Computed values

Within DFT (r2SCAN), FeSn4 in I4/mmm is found to have a d ln μ/d ln V of the magnetic moment μ of 1.43 and an inverse volume compressibility of 62.1 GPa.